At the DFT-r2SCAN level, tetragonal Na2Ag2Br3Cl [P4/mmm] shows a density of 4.61 g/cm³, an energy above competing phases of 27 meV/atom and a cohesive energy of 2.82 eV/atom.

According to DFT-PBEsol, monoclinic LaB2C4 [Cc] has a mean linear thermal expansion at 300 K in the full quasi-harmonic approximation by PBEsol of 3.1 10⁻⁶/K and a share of the positive part of the expansion at 300 K that modes with a negative Grüneisen parameter cancel, by PBEsol of 0.0 %.